| Crystal | Space group | Case | Method | Result |
|---|---|---|---|---|
| anti-Ruddlesden-Popper Ca$_4$P$_2$O | - | +2.25% biaxial strain in the (110) plane | DFT-LDA | hole mass (harmonic mean over directions) 0.400 m_e; energy relative to the unstrained cell 8.750 meV/atom; mean in-plane stress, positive in tension 3.032 GPa |
| Ge3Si3N8 | Imm2 | +3% biaxial strain in the (001) plane, other dimensions held | PBE+D3 | hole mass (harmonic mean over directions) 0.734 m_e |
| Mo4 Se1 Te7 | Pm, monoclinic | - | vdW-DF-C09 | hole mass (harmonic mean over directions) 1.794 m_e |
| S3 Se1 W2 | Cm, monoclinic | at 2 GPa | PBE+D3(BJ) | hole mass (harmonic mean over directions) 0.613 m_e |